{"compound": "RhPd2Al2", "space_group": "Cmmm", "method": "r2SCAN meta-GGA", "bare Drude plasma energy [eV]": 5.40, "minimum unscreened plasma energy over polarizations [eV]": 4.86, "energy of the lowest-lying plasmon [eV]": 15.93, "plasmonic quality factor −ε_1/ε_2 at 633 nm": 0.31, "fraction of incident sunlight absorbed by an opaque specimen [%]": 40, "light transmittance τ_v of a 10 nm layer [%]": 33}
{"compound": "Co2HfMg", "space_group": "#123", "method": "r2SCAN meta-GGA", "imaginary part of the interband dielectric function at 3 eV": 15, "imaginary part of the interband dielectric function at 5 eV": 9.5}
{"compound": "V3RbCl12", "space_group": "#147", "method": "r²SCAN+U+rVV10", "rubidium electric field gradient (V_zz) [×10²¹ V/m²]": 0.46, "η_Q(Rb)": 0.00, "unsigned quadrupole coupling constant (QCC) of Rb [MHz]": 1.50, "highest nuclear quadrupole resonance frequency of rubidium [MHz]": 0.748, "vanadium electric field gradient (V_zz) [×10²¹ V/m²]": -3.76, "η_Q(V)": 0.55}
{"compound": "CuYLa", "space_group": "#107", "method": "r2SCAN meta-GGA", "ω_p [eV]": 3.07, "root-mean-square Fermi velocity [×10⁵ m/s]": 3.02, "ρ_0λ product [×10⁻¹⁶ Ω m²]": 17.9, "lowest plasma frequency ω_p [eV]": 2.20, "largest principal value of ω_p [eV]": 3.42, "ρλ product along the best axis [×10⁻¹⁶ Ω m²]": 15.0}
{"compound": "Cu4ZrY3", "space_group": "#123", "method": "r2SCAN meta-GGA", "avg. Bader charge (Y) [e]": 1.50, "avg. Bader charge (Zr) [e]": 1.33, "avg. Bader charge (Cu) [e]": -1.46}
{"compound": "CuIrTi", "space_group": "#63", "method": "r2SCAN meta-GGA", "shortest Cu–Cu bond length [angstrom]": 2.43, "first-neighbor distance r(Ir–Cu) [angstrom]": 2.58, "first-neighbor distance r(Ti–Ir) [angstrom]": 2.59}
{"compound": "α-hafnium diantimonide", "method": "r2SCAN meta-GGA", "stiffness coefficient c44 [GPa]": 60.1, "stiffness coefficient c55 [GPa]": 64.2, "stiffness coefficient c66 [GPa]": 52.6}
{"compound": "C16H8N6", "space_group": "#14", "method": "r²SCAN+rVV10 shifted to the HSE06 gap", "refractive index n (λ → ∞)": 1.88, "ε_∞": 3.55, "589 nm refractive index": 1.97, "long-wavelength Δn": 0.471, "birefringence Δn at 589 nm": 0.547, "Abbe coefficient": 13}
{"compound": "Al2Mg5Sr", "space_group": "#71", "method": "r2SCAN meta-GGA", "Fermi-level DOS projected onto Sr 4d orbitals (per eV per Sr atom)": 0.56, "Fermi-level DOS projected onto Al 3p orbitals (per eV per Al atom)": 0.61}
{"compound": "Ga3Zn8Sr3", "space_group": "#12", "method": "r2SCAN meta-GGA", "bare Drude plasma energy [eV]": 4.01, "minimum unscreened plasma energy over polarizations [eV]": 3.43, "energy of the lowest-lying plasmon [eV]": 12.07, "plasmonic quality factor −ε_1/ε_2 at 633 nm": 0.50, "fraction of incident sunlight absorbed by an opaque specimen [%]": 32, "light transmittance τ_v of a 10 nm layer [%]": 19}
{"compound": "Pd6GaBi", "space_group": "P4/mmm", "method": "r2SCAN meta-GGA", "bare Drude plasma energy [eV]": 2.12, "minimum unscreened plasma energy over polarizations [eV]": 2.04, "plasmonic quality factor −ε_1/ε_2 at 633 nm": 0.12, "fraction of incident sunlight absorbed by an opaque specimen [%]": 36, "light transmittance τ_v of a 10 nm layer [%]": 12, "hyperbolic bandwidth [eV]": 0.00}
{"compound": "Mo4UNa4O16", "space_group": "#88", "method": "r²SCAN+U", "per-atom electron population of the occupied O(2p) states": 4.8, "DOS-weighted average of E − E_VBM over occupied O 2p states [eV]": -3.67}
{"compound": "Na4Y3NpSe8", "space_group": "R-3m", "method": "r²SCAN+rVV10", "electron density-of-states effective mass [m0]": 1.1, "N_c at 300 K [cm^-3]": 2.8e+19, "energy separation to the next conduction band of the same spin [eV]": 0.00, "hole eff. mass [m0]": 1.6, "hole DOS effective mass [m0]": 4.8, "N_V (300 K) [cm^-3]": 2.7e+20}
{"compound": "ZnTbFrSe3", "space_group": "#63", "method": "r²SCAN+rVV10", "electron density-of-states effective mass [m0]": 0.56, "N_c at 300 K [cm^-3]": 1.1e+19, "spacing of the two lowest CBs [eV]": 0.34, "hole eff. mass [m0]": 0.69, "hole DOS effective mass [m0]": 1.3, "N_V (300 K) [cm^-3]": 3.5e+19}
{"compound": "Ca5As3F", "space_group": "#140", "method": "r2SCAN meta-GGA", "effective mass of electrons [m0]": 0.65}
{"compound": "Zn4NiSe5", "space_group": "P1", "method": "r2SCAN meta-GGA", "stiffness coefficient c44 [GPa]": 29.4, "stiffness coefficient c55 [GPa]": 34.1, "stiffness coefficient c66 [GPa]": 22.0, "stiffness coefficient c14 [GPa]": 14.2, "stiffness coefficient c15 [GPa]": 2.6, "stiffness coefficient c16 [GPa]": -2.7}
{"compound": "Cu2Li2TeO6", "space_group": "#12", "method": "r2SCAN meta-GGA", "shear modulus [GPa]": 48.1, "Young's modulus (Y) [GPa]": 120, "Poisson's ratio σ": 0.24, "theoretical density [g cm⁻³]": 5.14, "modulus of hydrostatic compression [GPa]": 69.5, "universal anisotropic index": 2.0}
{"compound": "La4P3O4", "space_group": "#38", "method": "r2SCAN meta-GGA", "stiffness coefficient c44 [GPa]": 38.8, "stiffness coefficient c55 [GPa]": 20.8, "stiffness coefficient c66 [GPa]": 50.3}
{"compound": "Ag3Sc2La3", "space_group": "#71", "method": "r2SCAN meta-GGA", "Fermi-level DOS projected onto La 5d orbitals (per eV per La atom)": 1.11, "Fermi-level DOS projected onto La 4f orbitals (per eV per La atom)": 0.12, "Fermi-level DOS projected onto Sc 3d orbitals (per eV per Sc atom)": 1.03, "Fermi-level DOS projected onto Ag 4d orbitals (per eV per Ag atom)": 0.070}
{"compound": "manganese(II) phosphate", "space_group": "#2", "expt.": "Mn3(PO4)2 (phase not stated): density = 3.798 g/cm³ (X-ray cell)", "method": "r²SCAN+U", "E above hull [meV atom⁻¹]": 17, "theoretical density [g cm⁻³]": 3.74}
{"compound": "InLiCs2F6", "space_group": "#225", "method": "r2SCAN meta-GGA", "splitting of the top two valence bands [eV]": 0.00}
{"compound": "Rh4Pd3LaO12", "space_group": "#204", "method": "r2SCAN meta-GGA", "stiffness coefficient c11 [GPa]": 364, "stiffness coefficient c12 [GPa]": 175, "stiffness coefficient c44 [GPa]": 85.7}
{"compound": "Au4CuMg", "space_group": "#12", "method": "r2SCAN meta-GGA", "E_f [eV atom⁻¹]": -0.25}
{"compound": "GaCaLiN2", "space_group": "#14", "method": "HSE06 hybrid DFT", "calculated energy band gap [eV]": 3.50}